Crystal  Symmetry  Functional  Density of states within about 0.2 eV of the Fermi level [states/eV per atom]  Drude plasma energy (mean over directions) [eV]  Resistivity times mean free path, ρλ (mean over directions) [10⁻¹⁶ Ω m²]
rock-salt ScAs  Fm-3m  AM05  0.140  3.163  36.49